Simulation summary

crystal  symmetry  case  functional  surface energy σ [J m⁻²]
zinc-blende BP  F-43m  (110) surface, 14.4 Å film  GGA-PBEsol  2.19
Ru2Sb2TeS  P2_1  (100) slab, slab thickness = 11.9 Å  GGA-PBE  0.93